Computed values

Q: What does r²SCAN give for Li₃Sc₃HfSe₈ in R-3m?
A: The Li-site Vzz is 0.008 ×10²¹ V/m², the (Vxx − Vyy)/Vzz at the Li site is 0.92, the magnitude of the Li quadrupole coupling constant is 0.0080 MHz, the position of the highest-frequency peak in the lithium NQR spectrum is 0.0045 MHz, the Sc-site Vzz is -0.26 ×10²¹ V/m² and the (Vxx − Vyy)/Vzz at the Sc site is 0.40.

Q: What does r²SCAN give for Rh₂ZrSn in I4/mmm?
A: The Rh-site Vzz is -4.89 ×10²¹ V/m², the (Vxx − Vyy)/Vzz at the Rh site is 0.00, the Zr-site Vzz is -1.36 ×10²¹ V/m², the (Vxx − Vyy)/Vzz at the Zr site is 0.00, the magnitude of the Zr quadrupole coupling constant is 5.79 MHz and the position of the highest-frequency peak in the zirconium NQR spectrum is 1.74 MHz.

Q: What does r²SCAN give for Rb₃IO₅ in Cmcm?
A: The I-site Vzz is -4.43 ×10²¹ V/m², the (Vxx − Vyy)/Vzz at the I site is 0.62, the magnitude of the I quadrupole coupling constant is 73.6 MHz and the position of the highest-frequency peak in the iodine NQR spectrum is 20.7 MHz.

Task: estimate the r2SCAN+rVV10 result for Ta₂NiS₅ (tantalum nickel sulfide) in Cmcm.
Answer: Ni-site Vzz 3.33 ×10²¹ V/m², (Vxx − Vyy)/Vzz at the Ni site 0.52, magnitude of the Ni quadrupole coupling constant 13.0 MHz, position of the highest-frequency peak in the nickel NQR spectrum 6.80 MHz, Ta-site Vzz 6.29 ×10²¹ V/m² and (Vxx − Vyy)/Vzz at the Ta site 0.67

Q: What does r²SCAN give for Sc₂Fe₅SiB₂ in Pbam?
A: The Sc-site Vzz is -2.29 ×10²¹ V/m², the (Vxx − Vyy)/Vzz at the Sc site is 0.37, the magnitude of the Sc quadrupole coupling constant is 12.2 MHz, the position of the highest-frequency peak in the scandium NQR spectrum is 2.58 MHz, the Si-site Vzz is 2.20 ×10²¹ V/m² and the (Vxx − Vyy)/Vzz at the Si site is 0.28.

Task: estimate the r²SCAN result for Y₄Pd₂O in P2₁/m.
Answer: O-site Vzz 0.40 ×10²¹ V/m², (Vxx − Vyy)/Vzz at the O site 0.45, magnitude of the O quadrupole coupling constant 0.248 MHz and position of the highest-frequency peak in the oxygen NQR spectrum 0.072 MHz

Q: What does r²SCAN give for Cm₅Ru₂O₁₂ in C2/m?
A: The Ru-site Vzz is -2.50 ×10²¹ V/m², the (Vxx − Vyy)/Vzz at the Ru site is 0.83, the magnitude of the Ru quadrupole coupling constant is 27.8 MHz and the position of the highest-frequency peak in the ruthenium NQR spectrum is 7.57 MHz.

Q: What does r²SCAN give for Zr₇Bi₂ in P-62m?
A: The Bi-site Vzz is 5.37 ×10²¹ V/m², the (Vxx − Vyy)/Vzz at the Bi site is 0.00, the magnitude of the Bi quadrupole coupling constant is 54.8 MHz and the position of the highest-frequency peak in the bismuth NQR spectrum is 9.14 MHz.

Q: What does r²SCAN give for LaFePdSi₂ in I-4m2?
A: The La-site Vzz is -3.28 ×10²¹ V/m², the (Vxx − Vyy)/Vzz at the La site is 0.12, the magnitude of the La quadrupole coupling constant is 16.4 MHz, the position of the highest-frequency peak in the lanthanum NQR spectrum is 3.50 MHz, the Fe-site Vzz is -3.09 ×10²¹ V/m² and the (Vxx − Vyy)/Vzz at the Fe site is 0.35.

Q: What does r2SCAN+rVV10 give for SrAgBiCl₆ in P-31c?
A: The Bi-site Vzz is 4.90 ×10²¹ V/m², the (Vxx − Vyy)/Vzz at the Bi site is 0.00, the magnitude of the Bi quadrupole coupling constant is 50.0 MHz, the position of the highest-frequency peak in the bismuth NQR spectrum is 8.34 MHz, the Cl-site Vzz is 10.0 ×10²¹ V/m² and the (Vxx − Vyy)/Vzz at the Cl site is 0.66.

Task: estimate the r²SCAN result for Co₃Ga in Immm.
Answer: Ga-site Vzz 2.56 ×10²¹ V/m², (Vxx − Vyy)/Vzz at the Ga site 0.96, magnitude of the Ga quadrupole coupling constant 10.6 MHz and position of the highest-frequency peak in the gallium NQR spectrum 6.04 MHz

Task: estimate the r²SCAN result for BaLaRu₂Ge₂ in P4mm.
Answer: Ba-site Vzz -7.87 ×10²¹ V/m², (Vxx − Vyy)/Vzz at the Ba site 0.00, magnitude of the Ba quadrupole coupling constant 44.9 MHz, position of the highest-frequency peak in the barium NQR spectrum 22.5 MHz, La-site Vzz 4.20 ×10²¹ V/m² and (Vxx − Vyy)/Vzz at the La site 0.00